First-principles data

HSE06 + spin-orbit coupling run on CdCN₃H₆Br₃ (C2/c), conduction electrons finished: 900 K Seebeck coefficient when doped to 1e+18 carriers per cubic centimeter = -539 μV/K, 900 K Seebeck coefficient when doped to 1e+19 carriers per cubic centimeter = -342 μV/K, 900 K Seebeck coefficient when doped to 1e+20 carriers per cubic centimeter = -160 μV/K
r2SCAN + spin-orbit coupling run on BaBiO(BO₃) (Pnma), holes (remark: The holes are so heavy that they may hop rather than move in bands, which the calculation assumes) finished: 900 K Seebeck coefficient when doped to 1e+18 carriers per cubic centimeter = 857 μV/K, 900 K Seebeck coefficient when doped to 1e+19 carriers per cubic centimeter = 659 μV/K, 900 K Seebeck coefficient when doped to 1e+20 carriers per cubic centimeter = 460 μV/K, 900 K Seebeck coefficient when doped to 1e+21 carriers per cubic centimeter = 262 μV/K
r2SCAN + spin-orbit coupling run on CuGaTeSe (Cc), conduction electrons (remark: The undoped crystal's own electrons and holes change the coefficient by 10 μV/K or more up to 10¹⁸ per cm³ at 900 K, and the second set's often at heavier doping and lower temperature too. Those values hang on the gap, and on giving electrons and holes the same relaxation time. r2SCAN usually makes a gap too narrow. HSE06 gives these bands a gap of 1.26 eV) finished: 900 K Seebeck coefficient when doped to 1e+18 carriers per cubic centimeter = -338 μV/K, 900 K Seebeck coefficient when doped to 1e+19 carriers per cubic centimeter = -222 μV/K, 900 K Seebeck coefficient when doped to 1e+20 carriers per cubic centimeter = -156 μV/K
HSE06 + spin-orbit coupling run on Ga5P3Se3 (Pmm2), electrons finished: 900 K Seebeck coefficient when doped to 1e+18 carriers per cubic centimeter = -567 μV/K, 900 K Seebeck coefficient when doped to 1e+19 carriers per cubic centimeter = -376 μV/K, 900 K Seebeck coefficient when doped to 1e+20 carriers per cubic centimeter = -223 μV/K, 900 K Seebeck coefficient when doped to 1e+21 carriers per cubic centimeter = -114 μV/K
r2SCAN + spin-orbit coupling run on Au₃NbTe₄ (P4̄3m), conduction electrons (remark: The undoped crystal's own electrons and holes change the coefficient by 10 μV/K or more up to 10¹⁸ per cm³ at 900 K, and the second set's often at heavier doping and lower temperature too. Those values hang on the gap, and on giving electrons and holes the same relaxation time. r2SCAN usually makes a gap too narrow. HSE06 gives these bands a gap of 1.46 eV) finished: 900 K Seebeck coefficient when doped to 1e+18 carriers per cubic centimeter = -335 μV/K, 900 K Seebeck coefficient when doped to 1e+19 carriers per cubic centimeter = -601 μV/K, 900 K Seebeck coefficient when doped to 1e+20 carriers per cubic centimeter = -411 μV/K, 900 K Seebeck coefficient when doped to 1e+21 carriers per cubic centimeter = -213 μV/K
r2SCAN + spin-orbit coupling run on InGaSnF₆ (P3m1), holes finished: 900 K Seebeck coefficient when doped to 1e+18 carriers per cubic centimeter = 822 μV/K, 900 K Seebeck coefficient when doped to 1e+19 carriers per cubic centimeter = 624 μV/K, 900 K Seebeck coefficient when doped to 1e+20 carriers per cubic centimeter = 425 μV/K, 900 K Seebeck coefficient when doped to 1e+21 carriers per cubic centimeter = 224 μV/K
HSE06 + spin-orbit coupling run on Ba₅Cd₂Sb₄O₂ (C2/m), conduction electrons finished: 900 K Seebeck coefficient when doped to 1e+18 carriers per cubic centimeter = -140 μV/K, 900 K Seebeck coefficient when doped to 1e+19 carriers per cubic centimeter = -235 μV/K, 900 K Seebeck coefficient when doped to 1e+20 carriers per cubic centimeter = -174 μV/K
r2SCAN + spin-orbit coupling run on Zr₂TiSe₆ (C2/m), holes (remark: The undoped crystal's own electrons and holes change the coefficient by 10 μV/K or more up to 10¹⁹ per cm³ at 300 K, up to 10²⁰ at 600 K and up to 10²⁰ at 900 K, and the second set's often at heavier doping and lower temperature too. Those values hang on the gap, and on giving electrons and holes the same relaxation time. r2SCAN usually makes a gap too narrow. HSE06 gives these bands a gap of 0.47 eV) finished: 900 K Seebeck coefficient when doped to 1e+18 carriers per cubic centimeter = 50 μV/K, 900 K Seebeck coefficient when doped to 1e+19 carriers per cubic centimeter = 59 μV/K, 900 K Seebeck coefficient when doped to 1e+20 carriers per cubic centimeter = 122 μV/K, 900 K Seebeck coefficient when doped to 1e+21 carriers per cubic centimeter = 87 μV/K
HSE06 + spin-orbit coupling run on SrAl₂(PO₄)₂F₂ (P2₁2₁2₁), conduction electrons finished: 900 K Seebeck coefficient when doped to 1e+18 carriers per cubic centimeter = -578 μV/K, 900 K Seebeck coefficient when doped to 1e+19 carriers per cubic centimeter = -381 μV/K, 900 K Seebeck coefficient when doped to 1e+20 carriers per cubic centimeter = -190 μV/K, 900 K Seebeck coefficient when doped to 1e+21 carriers per cubic centimeter = -56 μV/K
HSE06 + spin-orbit coupling run on C₁₄H₁₆N₁₄Zn (C2/m), conduction electrons finished: 900 K Seebeck coefficient when doped to 1e+18 carriers per cubic centimeter = -701 μV/K, 900 K Seebeck coefficient when doped to 1e+19 carriers per cubic centimeter = -503 μV/K, 900 K Seebeck coefficient when doped to 1e+20 carriers per cubic centimeter = -305 μV/K, 900 K Seebeck coefficient when doped to 1e+21 carriers per cubic centimeter = -113 μV/K
r2SCAN + spin-orbit coupling run on Ba₂As₆O₁₁ (P1), holes (remark: The holes are so heavy that they may hop rather than move in bands, which the calculation assumes) finished: 900 K Seebeck coefficient when doped to 1e+18 carriers per cubic centimeter = 762 μV/K, 900 K Seebeck coefficient when doped to 1e+19 carriers per cubic centimeter = 564 μV/K, 900 K Seebeck coefficient when doped to 1e+20 carriers per cubic centimeter = 365 μV/K, 900 K Seebeck coefficient when doped to 1e+21 carriers per cubic centimeter = 166 μV/K
r2SCAN + spin-orbit coupling run on CaRh₂O₄ (Fd3̄m), conduction electrons finished: 900 K Seebeck coefficient when doped to 1e+18 carriers per cubic centimeter = -787 μV/K, 900 K Seebeck coefficient when doped to 1e+19 carriers per cubic centimeter = -590 μV/K, 900 K Seebeck coefficient when doped to 1e+20 carriers per cubic centimeter = -393 μV/K, 900 K Seebeck coefficient when doped to 1e+21 carriers per cubic centimeter = -199 μV/K
r2SCAN + spin-orbit coupling run on Li₃NbO₄ (P2/c), holes finished: 900 K Seebeck coefficient when doped to 1e+18 carriers per cubic centimeter = 865 μV/K, 900 K Seebeck coefficient when doped to 1e+19 carriers per cubic centimeter = 667 μV/K, 900 K Seebeck coefficient when doped to 1e+20 carriers per cubic centimeter = 469 μV/K, 900 K Seebeck coefficient when doped to 1e+21 carriers per cubic centimeter = 274 μV/K
HSE06 run on Dy₂O₃ (Ia3̄), conduction electrons finished: 900 K Seebeck coefficient when doped to 1e+18 carriers per cubic centimeter = -543 μV/K, 900 K Seebeck coefficient when doped to 1e+19 carriers per cubic centimeter = -346 μV/K, 900 K Seebeck coefficient when doped to 1e+20 carriers per cubic centimeter = -163 μV/K
r2SCAN + spin-orbit coupling run on Zn₂GeSiN₄ (I4̄), conduction electrons finished: 900 K Seebeck coefficient when doped to 1e+18 carriers per cubic centimeter = -469 μV/K, 900 K Seebeck coefficient when doped to 1e+19 carriers per cubic centimeter = -274 μV/K, 900 K Seebeck coefficient when doped to 1e+20 carriers per cubic centimeter = -109 μV/K
r2SCAN + spin-orbit coupling run on KPt2S3 (R-3m), electrons finished: 900 K Seebeck coefficient when doped to 1e+18 carriers per cubic centimeter = -667 μV/K, 900 K Seebeck coefficient when doped to 1e+19 carriers per cubic centimeter = -475 μV/K, 900 K Seebeck coefficient when doped to 1e+20 carriers per cubic centimeter = -280 μV/K, 900 K Seebeck coefficient when doped to 1e+21 carriers per cubic centimeter = -105 μV/K